Simulation summary

crystal  space group  system  theory  remark  substitution energy [eV]
Ti3SiGe2  P63/mmc  Ta substituting for Ti (next to 6 Ge), 1 in 18  DFT-PBEsol  -  0.89
orthorhombic ordered Cd0.25Zn0.75O  Pmn21, #31  magnesium on the cadmium site (Mg(Cd)), 1 out of 4  DFT (r2SCAN)  -  -3.33
Cu4Zn3  R-3  Cd substituting for Zn, 1 in 12  hybrid DFT (HSE06)  -  0.37
orthorhombic Ga3PSb2  Pmm2, #25  arsenic on the antimony site (As(Sb)) (site 3 of 3), 1 out of 8  PET-OMat-S (machine-learned potential)  -  -0.29
cubic HfCo4Ag  F-43m, #216  copper on the silver site (Cu(Ag)), 1 out of 4  hybrid DFT (HSE06)  doubtful: it includes the strain energy of another functional's geometry  -0.07
monoclinic Ti2PdSi2  C2/m, #12  tin on the silicon site (Sn(Si)) (next to 3 Pd, 1 Si and 5 Ti), 1 out of 12  DFT (LDA)  doubtful: it includes the strain energy of another functional's geometry  2.05
VCoNi3Si7  Amm2  Sb substituting for Si (site 3 of 5), 1 in 14  DFT (r2SCAN)  -  1.89
tetragonal Mn4N3  I4/mmm, #139  copper on the manganese site (Cu(Mn)) (5-fold site), 1 out of 20  PET-OMat-S (machine-learned potential)  -  1.70
orthorhombic Mg10LaPd2  Fmmm, #69  barium on the lanthanum site (Ba(La)), 1 out of 4  MACE-MPA-0 (machine-learned potential)  -  0.38
monoclinic Tl4ZrTe4  C2/m, #12  iodine on the tellurium site (I(Te)) (next to 4 Tl and 2 Zr), 1 out of 12  DFT-PBEsol  -  -0.39
WMoS3Se  -  Br substituting for Se in a sheet, 1 in 6  DFT (r2SCAN)  doubtful  1.37
LaTaN2O  Pmc21  Lu substituting for La (8-fold site), 1 in 8  optB86b-vdW  doubtful: it includes the strain energy of another functional's geometry  0.55